We ran r2SCAN on the (001) facet of Ba5Nb2O9(O2) (C2/c) and found that its ionization potential (IP) is 2.84 eV. We ran r2SCAN on a (001)-oriented K2LiTi4Si8O24 surface (P-1) and found that its ionization potential (IP) is 1.35 eV. We ran r2SCAN+rVV10 on the (010) surface of Al8As6S3 (Cmc21) and found that its ionization potential (IP) is 6.00 eV. When a (001)-oriented Ba3Ho2O5Cl2 surface (I4/mmm) is calculated with r2SCAN (remark: 4f levels left out), the ionization potential (IP) is 5.78 eV. We ran r2SCAN on a (112)-oriented Tm3AlO6 surface (P21/c) (remark: 4f levels left out) and found that its ionization potential (IP) is 6.25 eV. When the (100) facet of magnesium cyanamide (MgCN2) (I-42d) is calculated with r2SCAN+rVV10, the ionization potential (IP) is 4.42 eV. We ran r2SCAN+rVV10 on the (0001) surface of GaZrTe3 (R-3) and found that its ionization potential (IP) is 5.43 eV. When a (110)-oriented Lu2Th(CN2)5 surface (Pmmm) is calculated with r2SCAN, the ionization potential (IP) is 6.17 eV. When a (001)-oriented LiRh2O4 surface (P21/c) is calculated with r2SCAN, the ionization potential (IP) is 4.97 eV. When a (100)-oriented Ag2HgSnSe2S2 surface (C2) is calculated with r2SCAN+rVV10, the ionization potential (IP) is 5.40 eV. When a (100)-oriented Cu3MgGaSnO6 surface (C2) is calculated with r2SCAN, the ionization potential (IP) is 4.80 eV. When the (112) surface of Tl2Cd13Te16 (P-4m2) is calculated with r2SCAN+rVV10, the ionization potential (IP) is 5.37 eV. When a (001)-oriented V2TeO7 surface (P212121) is calculated with r2SCAN, the ionization potential (IP) is 8.16 eV. When a (100)-oriented Ni3Ta7O20 surface (Cmmm) is calculated with r2SCAN, the ionization potential (IP) is 5.12 eV. We ran PBEsol on a (001)-oriented stannite Ag2CdGeSe4 surface and found that its ionization potential (IP) is 5.10 eV. When a (001)-oriented LiCa2Cl5 surface (P-1) is calculated with r2SCAN+rVV10, the ionization potential (IP) is 8.19 eV. We ran r2SCAN on a (101)-oriented LaAlBr6 surface (Pnna) and found that its ionization potential (IP) is 7.52 eV. We ran r2SCAN+U on the (100) surface of Mg3CdV4F16 (Imm2) and found that its ionization potential (IP) is 4.43 eV. We ran r2SCAN on a (110)-oriented AgGaGe2O6 surface (C2/c) and found that its ionization potential (IP) is 6.90 eV. We ran r2SCAN+U on a (010)-oriented BaMn3(P2O7)2 surface (P21/c) and found that its ionization potential (IP) is 6.97 eV. When a (100)-oriented Li3NbS4 surface (I-43m) is calculated with r2SCAN+rVV10, the ionization potential (IP) is 6.10 eV. When a (110)-oriented La3TiO6 surface (Cmc21) is calculated with r2SCAN+U+rVV10, the ionization potential (IP) is 2.52 eV. When a (001)-oriented TlBa4InTa2O12 surface (I41/a) is calculated with r2SCAN, the ionization potential (IP) is 4.51 eV. We ran r2SCAN+rVV10 on a (100)-oriented ullmannite-type IrSbS surface and found that its ionization potential (IP) is 5.15 eV.